Calculated properties

We ran DFT (r2SCAN) on rock-salt INa and found that its calculated smallest direct gap is 4.448 eV. In the lab, it shows a band gap of 5.8 eV.